First-principles data

Task: estimate the rev-vdW-DF2 result for the reaction Ir(Me-amd)(CO)2* → Ir(CO)2* + Me-amd* on Ir(111) precovered with 6.2 CH3 per nm² (1.61 nm² cell, Me-amd: N,N'-dimethylacetamidinate) (remark: a lower path may have been missed; the saddle is mainly another motion than the bond's breaking).
Answer: Ir-N distance in the transition state (breaking bond) 2.09 Å, magnitude of the transition state's imaginary frequency (rigid slab) 57 cm-1, net Bader charge on the adsorbate in the transition state -0.24 e and zero-point correction to the forward barrier 0.01 eV